First-principles data

We ran HSE06 on P on the Si site in zircon (ZrSiO$_{4}$) (lowest-energy configuration for each charge state) (remark: not checked against measurements) and found that its trace of the relaxation volume tensor for q = -1, E$_{F}$ at the VBM is 5.4 Å³, its Ω$_{rel}$ for q = -1 with E$_{F}$ at the conduction-band minimum is 0.9 Å³, its sensitivity of the defect formation energy to biaxial tensile strain in the (001) plane, charge state -1, electron chemical potential at the VBM is -25 meV/%, its minimum ∂E$_{form}$/∂ε over orientations, uniaxial tension along [100] with lateral relaxation, charge state -1, Fermi level at E$_{v}$ is -14 meV/% and its maximum strain derivative of the defect formation energy over orientations, uniaxial tension along [100], charge state -1, Fermi level at the VBM is -10 meV/%. When a Si-vacancy complex (Si$_\text{C}$–Vac$_\text{C}$) in carbon (Fd-3m, #227) (lowest-energy configuration for each charge state) is calculated with HSE06, the trace of the relaxation volume tensor for q = -1, E$_{F}$ at the VBM is 3.0 Å³, the Ω$_{rel}$ for q = -1 with E$_{F}$ at the conduction-band minimum is 2.2 Å³, the minimum dE_f/dε over defect orientations for biaxial tensile strain in the (001) plane, q = -1, E$_{F}$ at the VBM is -199 meV/%, the maximum dE_f/dε over defect orientations for biaxial tensile strain in the (001) plane, q = -1, E$_{F}$ at the VBM is -135 meV/%, the minimum ∂E$_{form}$/∂ε over orientations, uniaxial tension along [110] with lateral relaxation, charge state -1, Fermi level at E$_{v}$ is -265 meV/% and the maximum strain derivative of the defect formation energy over orientations, uniaxial tension along [110], charge state -1, Fermi level at the VBM is 81 meV/%.